HSE06 on r2SCAN geometries run on low-density a-InGaZnO₄ (ρ = 5.24 g/cm³), O atom (bonded to 4 In; 3.27 Å from the defect) at an O vacancy holding two H (charge +2; as one H on metal and a hydroxyl; the missing O was bonded to 2 In and 2 Zn; nearest metals In at 2.0 Å, In at 2.2 Å, Zn at 2.2 Å, Zn at 2.3 Å and Ga at 3.4 Å) (remark: such values missed their lab check; a learned potential made the glass; the sign means little, as η is near 1) finished: ¹⁷O QCC (C_Q) = 2.48 MHz